Computed values

| compound | system | functional | remark | result |
|---|---|---|---|---|
| methylated amorphous SiO2 (a model of SiOCH), with 2.8 Si-CH3 and 1.4 OH per nm² | reaction O-H* + Hf(NMe2)4 → O-Hf(NMe2)3* + HNMe2 (Hf(NMe2)4 = tetrakis(dimethylamido)hafnium) at a full inhibitor layer of bis(dimethylamino)dimethylsilane (bound by SiMe2(NMe2)2 + H* → SiC4H12N* + C2H7N; 0.7 per nm²), 1.45 nm² cell | optB88-vdW//r²SCAN+rVV10 | not checked against measurements; one patch of a glass that a learned potential made; the slab may have a lower form; the top may be a constrained point on the way into the layer | transition-state energy (relative to the separated reactants) -0.61 eV |
| clean ruthenium (0001) surface | reaction RuO4 → RuO3* + O* at a full inhibitor layer of benzenethiol (bound by PhSH → C6H5* + S* + ½ H2; 1.9 per nm²), slab cell with a surface area of 1.57 nm² | rev-vdW-DF2//r²SCAN+rVV10 | not checked against measurements | transition-state energy (relative to the separated reactants) -2.45 eV; shift of the transition-state energy by the inhibitor (inhibited less uninhibited surface, each at its best site) 2.09 eV |